Calculated properties

Au2 Ca8 Pt3 (Cmmm, orthorhombic) by r2SCAN -> interband ε_2 at 0.5 eV 52, interband ε_2 at 0.75 eV 44, interband ε_2 at 1 eV 38, interband ε_2 at 1.25 eV 29, interband ε_2 at 1.5 eV 23, interband ε_2 at 2 eV 8.4
Sr2Ag4In3Ga (P-4m2) by r2SCAN -> interband ε_2 at 0.5 eV 63, interband ε_2 at 0.75 eV 40, interband ε_2 at 1 eV 28, interband ε_2 at 1.25 eV 24, interband ε_2 at 1.5 eV 20, interband ε_2 at 2 eV 8.0
Ag1 Ni2 Sc3 (P4/mmm, tetragonal) by r2SCAN -> interband ε_2 at 3 eV 10, interband ε_2 at 5 eV 8.0
Mo1 Ta7 (Pmmm, orthorhombic) by r2SCAN -> interband ε_2 at 0.5 eV 104, interband ε_2 at 0.75 eV 58, interband ε_2 at 1 eV 23, interband ε_2 at 1.25 eV 13, interband ε_2 at 1.5 eV 10, interband ε_2 at 2 eV 11